We ran HSE06 on LaFeCo2 [C2/m] and found that its calculated band-gap energy is 0.00 eV.